First-principles data

When Mg substituting for Zn in SrCa2Zn2 (P4/mbm) (1 in 12) is calculated with DFT-PBEsol, the ΔE<sub>sub</sub> is 0.45 eV.